Simulation summary

With r²SCAN, we obtain for rhombohedral Ga₃VO₇ (space group R3m, no. 160) a crystal density of 4.73 g/cm3, a decomposition energy ΔE_d (compound minus competing phases) of 22 meV atom⁻¹ and a cohesive energy of 5.21 eV/atom.
With r2SCAN+rVV10, we obtain for hexagonal RuO₃ (space group P6₃22, no. 182) a crystal density of 5.97 g/cm3, a decomposition energy ΔE_d (compound minus competing phases) of 71 meV atom⁻¹, a cohesive energy of 4.67 eV/atom and a density of states at the Fermi level of 0.31 per eV per atom.